* lithium zinc antimonide (LiZnSb) [P6_3mc, #186], under uniaxial strain of +2.4% in the [010] direction, other dimensions fixed: DFT-LDA (remark: doubtful: the gap is so narrow that the bands may be inverted) mean electron effective mass 0.13 m_e
* BaPbHf2O6 (barium lead hafnium oxide) [P4/mmm, #123]: DFT (PBE) mean electron effective mass 0.82 m_e
* 3R-copper scandium oxide: DFT (PBEsol) mean electron effective mass 0.65 m_e
* MgTeO4 [Cmcm]: mBJ mean electron effective mass 0.64 m_e